We ran r2SCAN on r2SCAN+rVV10 geometries on a surface Pt atom (bonded to 9 Pt, and to N of the adsorbate; 0.1 Å above the adsorbate-free surface's top heavy atom; one of 3 alike) beside adsorbed atomic N on uncovered (111) face of platinum (surface coverage 0.94 nm⁻²) and found that its net Bader charge of the platinum atom in the ground state is 0.21 e and its Q_Bader of Pt (final state, incl. core-hole charge) is 0.22 e.